DFT results

compound, space group, system, theory, density of states N(E) averaged over approximately EF ± 0.2 eV [states/eV per atom]
In3B2PAs4, Imm2, "(010) surface, 7.6 Å film", GGA-PBEsol, 0.200
SrSc4Zn5, -, "(110) film, about 7 Å thick (on the ordered crystal's own axes)", vdW-DF3-opt1, 0.940